First-principles data

Hg₂Zn₃Se₅ (space group Cm), neutral Seᵢ center, 30-atom cell, from the pure elements / HSE06 / defect formation enthalpy ΔH_f: 1.82 eV